DFT results

* Ru [Fm-3m], Ni on a lattice site (Ni_Ru), 1 in 27: DFT-PBEsol substitution energy 0.15 eV
* InGaSSe [R3m], atomically thin sheet, 2 layers: r2SCAN+rVV10 (remark: doubtful) ionization energy 5.93 eV
* PbS, sheet: DFT-PBE electron affinity 2.82 eV
* tungsten nitride (WN) [P6₃mc], (10-10) surface, 7.5 Å film: DFT-PBE work function 4.33 eV; vs experimental value: WN (phase not stated): work function = 5 eV (capacitor top electrode material)
* zinc cadmium rhodium oxide (ZnCdRh₄O₈) [F-43m], neutral O vacancy (V_O) (next to 1 Cd and 3 Rh), 28-atom cell: HSE06@PBE calculated widest gap near the Fermi level 2.008 eV, calculated gap between filled and empty levels 2.008 eV
* H₂CrO₂ [Cmc2₁], atomically thin sheet, 1 layer: LDA+U (remark: not the ground state) ionization energy 3.52 eV
* ZrSnS2TeSe, sheet: DFT-PBEsol mean distance to the nearest neighbour 2.644 Å, height between the outermost atoms 3.800 Å, lattice constant a 7.360 Å, lattice constant b 13.44 Å, mean distance from Se to its 3 nearest neighbours 2.716 Å, mean distance from Te to its 3 nearest neighbours 2.894 Å
* tin silicide (SnSi₂) [I4/mmm], neutral Sn-on-Si antisite defect (Sn_Si), 27-atom cell: DFT (LDA) (remark: doubtful) density of states within about 0.4 eV of the Fermi level 0.426 states/eV per atom
* TaMoS₃Se [P3m1], substitutional Re on the Mo site (Re_Mo), 1 in 4: PBE+D3(BJ) density of states within about 0.4 eV of the Fermi level 0.451 states/eV per atom
* Cd3STe2 [I-4m2], (100) surface, 9.1 Å film: DFT-PBEsol ionization energy 5.39 eV
* aluminum phosphide (AlP), (110)-cut slab, about 12 Å thick: DFT (r2SCAN) electron affinity 4.47 eV
* ScTi2Ru3 [P-3m1]: DFT-PBE (remark: doubtful: it includes the strain energy of another functional's geometry) energy of mixing from ScRu and TiRu in the Pm-3m structure -11.98 meV/atom